Calculated properties

Te₀.₆₆Ge₀.₂₃Se₀.₁₁ glass by r2SCAN with HSE06's shift (remark: a learned potential made the glass; this method failed a lab check: Tauc gap, between like materials) => theoretical Tauc gap 0.640 eV
S₀.₃₆Sb₀.₃₃Te₀.₃₁ glass by r2SCAN+rVV10 (remark: a learned potential made the glass; its conductivities tend to be high) => Cahill-Pohl minimum thermal conductivity at 300 K 0.27 W/(m K), Cahill-Pohl minimum thermal conductivity at high temperature 0.28 W/(m K), longitudinal speed of sound 2.36 km/s, transverse speed of sound 1.28 km/s
BCNH glass (atomic ratio B:C:N:H = 55:24:7:14, density 2.151 g/cm³) by r2SCAN+rVV10 (remark: a learned potential made the glass) => Young's modulus 237.117 GPa, mean coordination 4.395, mean bond length 1.670 Å, formation energy 0.092 eV/atom, pressure -1.082 GPa
zinc tin oxide glass (Sn/(Zn+Sn) = 0.3) by r2SCAN with HSE06's shift (remark: a learned potential made the glass) => refractive index at 633 nm 2.084